DFT results

| compound | functional | remark | result |
|---|---|---|---|
| tetragonal Zr₂Ni (110) deposited on monoclinic TiS₃ (101̄) | r2SCAN+rVV10 with HSE06 band edges | this method failed a lab check: a barrier's change between two metals on one substrate | electron injection barrier 0.29 eV; hole injection barrier 0.79 eV |
| hexagonal NbN (101̄1)/TiO₂ (101) (I4₁/amd) interface | r2SCAN+rVV10 | - | closest atomic contact across the interface 1.94 angstrom; interface dipole potential -1.36 eV |
| monoclinic Te₂O₅ (101̄)/tetragonal BaSe₃ (101) interface | r2SCAN+rVV10 | - | work of separation (WoS) 0.78 J m-2; closest atomic contact across the interface 1.80 angstrom; interface dipole potential 1.04 eV |
| ZnSe0.6875Te0.3125/In0.3125Al0.3125Ga0.375As0.3125P0.25Sb0.4375 on InP(110) | HSE06+SOC | this method failed a lab check: barrier for electrons | CBM of the second layer relative to the first layer 0.131 eV |